TiSi (space group Pnma), V migration by the vacancy mechanism, on Ti's site, paired with a vacancy of Ti, axes b < c < a / RPBE on r2SCAN geometries (remark: not checked against measurements; activation energies built on it missed their lab check) / migration barrier (along [010]): 3.20 eV / upper bound on the migration barrier (in all three dimensions): 3.36 eV / top of the highest hop in which the guest moves (above the lowest guest-vacancy pair): 3.20 eV
TiAlN2 (space group #141), rhenium interstitial migration, ordered alloy / RPBE on r2SCAN geometries (remark: not checked against measurements) / migration barrier (in all three dimensions): 1.65 eV / solution energy at the highest saddle (against bulk Re): 11.97 eV
Pd2Si (space group #189), vacancy-mediated zinc diffusion, on the Pd sublattice, in a pair with one Pd vacancy / optB86b-vdW on r2SCAN geometries (remark: not checked against measurements; activation energies built on it missed their lab check) / migration barrier (within the (001) plane): 1.17 eV / upper bound on the migration barrier (in all three dimensions): 1.36 eV / top of the highest hop in which the guest moves (above the lowest guest-vacancy pair): 0.34 eV
anatase TiO2 (space group #141), helium interstitial migration, path: the lowest for long-range travel, charge 0 / hybrid DFT (HSE06) (remark: not checked against measurements) / migration barrier: 0.19 eV / migration volume (positive if pressure raises the barrier): 1.3 Å³ / slope of the migration barrier with tensile biaxial strain in the (001) plane: 22 meV/% / slope of the migration barrier with tensile strain under uniaxial stress along [100] (minimum over orientations): -16 meV/% / slope of the migration barrier with tensile strain under uniaxial stress along [100] (maximum over orientations): 34 meV/%